{"formula": "isolated neutral Zn–Ba atom pair", "case": "energies in the center-of-mass system, collision at zero impact parameter, lowest state found", "xc": "scalar-relativistic CCSD(T)", "remark": "not checked against measurements", "minimum approach distance at an energy of 1 eV [Å]": 2.795, "minimum approach distance at an energy of 3 eV [Å]": 2.270, "minimum approach distance at an energy of 10 eV [Å]": 1.794, "minimum approach distance at an energy of 30 eV [Å]": 1.455, "minimum approach distance at an energy of 100 eV [Å]": 1.135, "minimum approach distance at an energy of 300 eV [Å]": 0.889}
{"formula": "isolated neutral Be–Zr atom pair", "case": "energies in the center-of-mass system, collision at zero impact parameter, lowest state found", "xc": "scalar-relativistic PBE0", "remark": "not checked against measurements", "minimum approach distance at an energy of 1000 eV [Å]": 0.3492, "minimum approach distance at an energy of 3000 eV [Å]": 0.2059}
{"formula": "an isolated pair of neutral Zn and Sb atoms", "case": "lowest electronic state found, head-on collision, by centre-of-mass energy", "xc": "scalar-relativistic r2SCAN", "remark": "not checked against measurements", "minimum approach distance at an energy of 1000 eV [Å]": 0.636, "minimum approach distance at an energy of 3000 eV [Å]": 0.4572}
{"formula": "an isolated pair of neutral Ne and In atoms", "case": "lowest electronic state found, head-on collision, by centre-of-mass energy", "xc": "scalar-relativistic Hartree-Fock", "remark": "not checked against measurements", "minimum approach distance at an energy of 1 eV [Å]": 2.158, "minimum approach distance at an energy of 3 eV [Å]": 1.811, "minimum approach distance at an energy of 10 eV [Å]": 1.494, "minimum approach distance at an energy of 30 eV [Å]": 1.242, "minimum approach distance at an energy of 100 eV [Å]": 0.975, "minimum approach distance at an energy of 300 eV [Å]": 0.721}
{"formula": "isolated neutral Li–Mn atom pair", "case": "energies in the center-of-mass system, collision at zero impact parameter, lowest state found", "xc": "scalar-relativistic LDA", "remark": "not checked against measurements", "minimum approach distance at an energy of 1000 eV [Å]": 0.258, "minimum approach distance at an energy of 3000 eV [Å]": 0.1467}
{"formula": "isolated neutral Li–Nb atom pair", "case": "energies in the center-of-mass system, collision at zero impact parameter, lowest state found", "xc": "scalar-relativistic CCSD(T)", "remark": "not checked against measurements", "minimum approach distance at an energy of 1000 eV [Å]": 0.3138, "minimum approach distance at an energy of 3000 eV [Å]": 0.1803}
{"formula": "isolated neutral Sr–Os atom pair", "case": "energies in the center-of-mass system, collision at zero impact parameter, lowest state found", "xc": "scalar-relativistic Hartree-Fock", "remark": "not checked against measurements; lacks spin-orbit coupling, which matters here", "minimum approach distance at an energy of 3 eV [Å]": 2.126, "minimum approach distance at an energy of 10 eV [Å]": 1.732, "minimum approach distance at an energy of 30 eV [Å]": 1.460, "minimum approach distance at an energy of 100 eV [Å]": 1.184}
{"formula": "isolated neutral Cr–Tl atom pair", "case": "energies in the center-of-mass system, collision at zero impact parameter, lowest state found", "xc": "scalar-relativistic PBE0", "remark": "not checked against measurements; lacks spin-orbit coupling, which matters here", "minimum approach distance at an energy of 1 eV [Å]": 2.174, "minimum approach distance at an energy of 3 eV [Å]": 1.992, "minimum approach distance at an energy of 10 eV [Å]": 1.727, "minimum approach distance at an energy of 30 eV [Å]": 1.455, "minimum approach distance at an energy of 100 eV [Å]": 1.147}
{"formula": "isolated neutral Cu–I atom pair", "case": "energies in the center-of-mass system, collision at zero impact parameter, lowest state found", "xc": "scalar-relativistic MP2", "remark": "not checked against measurements", "minimum approach distance at an energy of 1 eV [Å]": 1.761, "minimum approach distance at an energy of 3 eV [Å]": 1.691, "minimum approach distance at an energy of 10 eV [Å]": 1.543, "minimum approach distance at an energy of 30 eV [Å]": 1.343, "minimum approach distance at an energy of 100 eV [Å]": 1.094, "minimum approach distance at an energy of 300 eV [Å]": 0.875}
{"formula": "isolated neutral Cs–Re atom pair", "case": "energies in the center-of-mass system, collision at zero impact parameter, lowest state found", "xc": "scalar-relativistic CCSD(T)", "remark": "not checked against measurements; lacks spin-orbit coupling, which matters here", "minimum approach distance at an energy of 1 eV [Å]": 2.520, "minimum approach distance at an energy of 30 eV [Å]": 1.585, "minimum approach distance at an energy of 100 eV [Å]": 1.287}
{"formula": "an isolated pair of neutral Rb and Nb atoms", "case": "lowest electronic state found, head-on collision, by centre-of-mass energy", "xc": "scalar-relativistic CCSD(T)", "remark": "not checked against measurements; less sure, as one determinant describes the pair poorly", "minimum approach distance at an energy of 1 eV [Å]": 2.281, "minimum approach distance at an energy of 3 eV [Å]": 2.035}
{"formula": "isolated neutral Rb–In atom pair", "case": "energies in the center-of-mass system, collision at zero impact parameter, lowest state found", "xc": "scalar-relativistic PBE0", "remark": "not checked against measurements", "minimum approach distance at an energy of 1000 eV [Å]": 0.682, "minimum approach distance at an energy of 3000 eV [Å]": 0.4796}
{"formula": "an isolated pair of neutral P and Hg atoms", "case": "lowest electronic state found, head-on collision, by centre-of-mass energy", "xc": "scalar-relativistic ωB97M-V", "remark": "not checked against measurements", "minimum approach distance at an energy of 1000 eV [Å]": 0.594, "minimum approach distance at an energy of 3000 eV [Å]": 0.4152}
{"formula": "isolated neutral Sr–Ru atom pair", "case": "energies in the center-of-mass system, collision at zero impact parameter, lowest state found", "xc": "scalar-relativistic CCSD(T)", "remark": "not checked against measurements", "minimum approach distance at an energy of 1 eV [Å]": 1.882, "minimum approach distance at an energy of 3 eV [Å]": 1.752, "minimum approach distance at an energy of 10 eV [Å]": 1.575, "minimum approach distance at an energy of 30 eV [Å]": 1.375, "minimum approach distance at an energy of 100 eV [Å]": 1.129, "minimum approach distance at an energy of 300 eV [Å]": 0.906}
{"formula": "isolated neutral Ne–Bi atom pair", "case": "energies in the center-of-mass system, collision at zero impact parameter, lowest state found", "xc": "scalar-relativistic MP2", "remark": "not checked against measurements; lacks spin-orbit coupling, which matters here", "minimum approach distance at an energy of 1 eV [Å]": 2.353, "minimum approach distance at an energy of 3 eV [Å]": 1.988, "minimum approach distance at an energy of 10 eV [Å]": 1.583, "minimum approach distance at an energy of 30 eV [Å]": 1.301, "minimum approach distance at an energy of 100 eV [Å]": 1.026}
{"formula": "an isolated pair of neutral Nb and Pt atoms", "case": "lowest electronic state found, head-on collision, by centre-of-mass energy", "xc": "scalar-relativistic Hartree-Fock", "remark": "not checked against measurements", "minimum approach distance at an energy of 300 eV [Å]": 0.959, "minimum approach distance at an energy of 1000 eV [Å]": 0.725, "minimum approach distance at an energy of 3000 eV [Å]": 0.530}
{"formula": "isolated neutral N–Sn atom pair", "case": "energies in the center-of-mass system, collision at zero impact parameter, lowest state found", "xc": "scalar-relativistic PBE0", "remark": "not checked against measurements", "minimum approach distance at an energy of 1000 eV [Å]": 0.4484, "minimum approach distance at an energy of 3000 eV [Å]": 0.2871}
{"formula": "an isolated pair of neutral Ti and Zr atoms", "case": "lowest electronic state found, head-on collision, by centre-of-mass energy", "xc": "scalar-relativistic r2SCAN", "remark": "not checked against measurements; r2SCAN's free Ti atom has a configuration that isn't the lowest in CCSD(T); r2SCAN's free Zr atom has a configuration that isn't the lowest in CCSD(T)", "minimum approach distance at an energy of 1 eV [Å]": 1.678, "minimum approach distance at an energy of 3 eV [Å]": 1.604, "minimum approach distance at an energy of 10 eV [Å]": 1.460, "minimum approach distance at an energy of 30 eV [Å]": 1.274, "minimum approach distance at an energy of 100 eV [Å]": 1.031, "minimum approach distance at an energy of 300 eV [Å]": 0.805}
{"formula": "isolated neutral Ar–Ge atom pair", "case": "energies in the center-of-mass system, collision at zero impact parameter, lowest state found", "xc": "scalar-relativistic Hartree-Fock", "remark": "not checked against measurements", "minimum approach distance at an energy of 1 eV [Å]": 2.304, "minimum approach distance at an energy of 3 eV [Å]": 1.958, "minimum approach distance at an energy of 10 eV [Å]": 1.610, "minimum approach distance at an energy of 30 eV [Å]": 1.320, "minimum approach distance at an energy of 100 eV [Å]": 1.008, "minimum approach distance at an energy of 300 eV [Å]": 0.738}
{"formula": "isolated neutral Sr–Nb atom pair", "case": "energies in the center-of-mass system, collision at zero impact parameter, lowest state found", "xc": "scalar-relativistic r2SCAN", "remark": "not checked against measurements", "minimum approach distance at an energy of 1000 eV [Å]": 0.647, "minimum approach distance at an energy of 3000 eV [Å]": 0.4638}
{"formula": "an isolated pair of neutral Ne and Mn atoms", "case": "lowest electronic state found, head-on collision, by centre-of-mass energy", "xc": "scalar-relativistic PBE0", "remark": "not checked against measurements", "minimum approach distance at an energy of 1 eV [Å]": 1.990, "minimum approach distance at an energy of 3 eV [Å]": 1.645, "minimum approach distance at an energy of 10 eV [Å]": 1.354, "minimum approach distance at an energy of 30 eV [Å]": 1.099, "minimum approach distance at an energy of 100 eV [Å]": 0.818, "minimum approach distance at an energy of 300 eV [Å]": 0.587}
{"formula": "isolated neutral Sr–Ba atom pair", "case": "energies in the center-of-mass system, collision at zero impact parameter, lowest state found", "xc": "scalar-relativistic r2SCAN", "remark": "not checked against measurements", "minimum approach distance at an energy of 1000 eV [Å]": 0.704, "minimum approach distance at an energy of 3000 eV [Å]": 0.499}
{"formula": "isolated neutral Mg–Cu atom pair", "case": "energies in the center-of-mass system, collision at zero impact parameter, lowest state found", "xc": "scalar-relativistic CCSD(T)", "remark": "not checked against measurements", "minimum approach distance at an energy of 1 eV [Å]": 1.823, "minimum approach distance at an energy of 3 eV [Å]": 1.648, "minimum approach distance at an energy of 10 eV [Å]": 1.380, "minimum approach distance at an energy of 30 eV [Å]": 1.125, "minimum approach distance at an energy of 100 eV [Å]": 0.876, "minimum approach distance at an energy of 300 eV [Å]": 0.656}
{"formula": "isolated neutral I–Lu atom pair", "case": "energies in the center-of-mass system, collision at zero impact parameter, lowest state found", "xc": "scalar-relativistic LDA", "remark": "not checked against measurements", "minimum approach distance at an energy of 1000 eV [Å]": 0.738, "minimum approach distance at an energy of 3000 eV [Å]": 0.545}